ZnIn2Te2Se2 (space group C2)
functional: r²SCAN+rVV10
CBM effective mass: 0.16 m₀

SrPbCdCl6 (space group P42nm)
functional: r²SCAN+rVV10
nearest-neighbour Cd–Cl distance: 2.63 Å
nearest-neighbour Pb–Cl distance: 2.86 Å
nearest-neighbour Sr–Cl distance: 2.86 Å

Ag9Si2O8(NO3) (space group P1)
functional: r2SCAN meta-GGA
bulk modulus divided by modulus of rigidity: 5.62
longitudinal sound velocity vL: 3.90 km/s
speed of sound (transverse waves): 1.48 km/s
Debye velocity: 1.68 km/s
Debye temperature (ΘD): 208 K
theoretical minimum κL: 0.66 W m⁻¹ K⁻¹

LaNiAg2 intermetallic (space group Cmcm)
functional: r2SCAN meta-GGA
ωp: 3.58 eV
RMS Fermi velocity: 4.53 ×10⁵ m/s
bulk resistivity × electron mean free path: 18.2 ×10⁻¹⁶ Ω m²
lowest free-carrier plasma energy: 2.42 eV
largest principal plasma frequency: 4.13 eV
ρλ product along the best axis: 14.3 ×10⁻¹⁶ Ω m²

Lu2Zn17 intermetallic (space group P6_3/mmc)
functional: r2SCAN meta-GGA
Lu 5d projected DOS at the Fermi level (states/eV per Lu atom): 0.78
Lu 4f projected DOS at the Fermi level (states/eV per Lu atom): 0.001
Zn 3d projected DOS at the Fermi level (states/eV per Zn atom): 0.007

Sr2Sb2O2Se3 (space group C2/m)
functional: r2SCAN meta-GGA
Sb 5s electron count per atom (filled states): 1.7
DOS-weighted average of E − E_VBM over occupied Sb 5s states: -8.27 eV
Sb 5p electron count per atom (filled states): 1.9
DOS-weighted average of E − E_VBM over occupied Sb 5p states: -4.29 eV
O 2p electron count per atom (filled states): 5.2
DOS-weighted average of E − E_VBM over occupied O 2p states: -4.00 eV

MnAl2TeO8 (space group Cmmm)
functional: r²SCAN+U
splitting between the top valence band and the next same-spin band: 0.38 eV

Hf3PdAu2Al3 intermetallic (space group P-62m)
functional: r2SCAN meta-GGA
Hf 5d projected DOS at the Fermi level (states/eV per Hf atom): 0.47
Pd 4d projected DOS at the Fermi level (states/eV per Pd atom): 0.095
Au 5d projected DOS at the Fermi level (states/eV per Au atom): 0.075
Al 3p projected DOS at the Fermi level (states/eV per Al atom): 0.19